Calculations on a F_O-H_i pair in rocksalt MgO (charge +1, spin 1/2, about C3v symmetry, nucleus: Mg with 1 H at 2.00 Å and 6 O at 2.08 to 2.16 Å, 2.0 Å from the atom with the most spin) with PBEsol on HSE06 geometries (remark: this charge is never the stable one) yield an e²qQ/h for ²⁵Mg of 0.42 MHz and an atomic spin population (Voronoi partitioning) of -0.004 electrons.